Computed values

* ordered YSc0.5Ga0.5AlN3 [C2, no. 5]: optB88-vdW conduction-band effective mass 0.38 m_e
* ordered MoS1.25Te0.5Se0.25 [Pm, no. 6]: DFT-r2SCAN conduction-band effective mass 0.61 m_e
* potassium sodium niobium oxide K2NaNb3O9 [P3m1, no. 156]: DFT-PBE conduction-band effective mass 0.86 m_e
* LiNH2O3 [P21/c], sheet, 1 layer: DFT-r2SCAN conduction-band effective mass 2.98 m_e
* lutetium aluminum oxide LuAlO3 [R3c, no. 161]: DFT-PBEsol (remark: doubtful: the cell isn't fully relaxed) conduction-band effective mass 0.38 m_e
* Cd2As3P [C2]: DFT-PBEsol conduction-band effective mass 0.23 m_e
* ScLaBiFeO6 [R3, no. 146]: DFT (LDA) (remark: not the ground state; doubtful) conduction-band effective mass 2.67 m_e
* SnGeBi4Te8 [C2/m]: rev-vdW-DF2 conduction-band effective mass 0.12 m_e
* ordered In0.75Ga0.25Se0.75S0.25 [Pm, no. 6], free-standing 2D crystal, 1 monolayer: r²SCAN+rVV10 conduction-band effective mass 0.20 m_e
* gallium vanadium carbide GaVC2 [P63mc, no. 186]: revPBE conduction-band effective mass 0.78 m_e
* ordered In0.5Al0.125Ga0.375P0.5As0.5 [P1, no. 1]: DFT-PBEsol conduction-band effective mass 0.05 m_e
* yttrium aluminum phosphide YAl3P4 [Cm, no. 8]: vdW-DF-C09 conduction-band effective mass 0.60 m_e
* Sn3S2Se4 [C2/m, no. 12]: PBE+D3(BJ) conduction-band effective mass 0.30 m_e
* In2Ga3AlAs3P3 [P1, no. 1]: DFT (LDA) conduction-band effective mass 0.06 m_e
* ordered Mg0.5Cd0.5GeP2 [I-4, no. 82]: vdW-DF-cx conduction-band effective mass 0.11 m_e
* Al3P2As [Pmn21]: DFT (LDA) (remark: doubtful) conduction-band effective mass 0.32 m_e
* rhombohedral MoS2, free-standing 2D crystal, 3-layer: DFT (LDA) conduction-band effective mass 0.73 m_e
* ordered In0.4Ga0.6P [Imm2, no. 44]: DFT-PBE conduction-band effective mass 0.07 m_e
* Mg2Zn6S6SeTe [Cm]: DFT-PBEsol conduction-band effective mass 0.16 m_e
* ordered BaSi0.5Ge0.5O3 [P21, no. 4]: DFT-r2SCAN conduction-band effective mass 0.45 m_e
* ordered Ba0.5Sr0.5Hf0.5Ti0.5O3 [Pmm2, no. 25]: DFT-r2SCAN conduction-band effective mass 0.71 m_e
* lead fluoride PbF4 [I4/mmm, no. 139]: SCAN conduction-band effective mass 0.65 m_e
* Al5GaSb2As4 [P3m1, no. 156]: optB88-vdW (remark: doubtful: the gap is so narrow that the bands may be inverted) conduction-band effective mass 0.08 m_e
* ordered Ta0.5Nb2.5N5 [Cm, no. 8]: DFT-PBE conduction-band effective mass 0.39 m_e
* ordered Sn0.5Ge0.5Se [P21/m, no. 11], free-standing 2D crystal, 3-layer: SCAN conduction-band effective mass 0.20 m_e
* Bi2Cl5F [I4/mmm, no. 139]: DFT-PBE conduction-band effective mass 0.17 m_e
* Nb2SbO7F [Amm2, no. 38]: DFT (LDA) conduction-band effective mass 0.52 m_e
* Al6As3Sb2P [Cm, no. 8]: DFT-PBEsol (remark: doubtful) conduction-band effective mass 0.32 m_e
* cesium cadmium lead fluoride Cs3Cd2PbF9 [P-3m1, no. 164]: DFT-r2SCAN conduction-band effective mass 0.55 m_e
* LaYAl2O6 [R32]: DFT-PBEsol conduction-band effective mass 1.30 m_e
* Bi2Te2S [R3m, no. 160], free-standing 2D crystal, 1 monolayer: DFT-PBEsol conduction-band effective mass 0.10 m_e
* Zn2PI [R3m], sheet, 1 layer: rev-vdW-DF2 conduction-band effective mass 0.20 m_e